[r2SCAN+D3(BJ)] ordered Si0.5Ge0.5SSe (space group C2/m), 1 + 1 superlattice: average bond length from Si to its 4 closest atoms = 2.215 Å, average bond length from Ge to its 4 closest atoms = 2.288 Å